We ran GGA-PBEsol on Ta2ScYO8 (P1, triclinic) and found that its εs is 23.2.